DFT results

## TiNbWN3 (#156), neutral Nb_W center, 24-atom host supercell
WC results
DOS within ~0.4 eV of EF: 0.320 states/eV per atom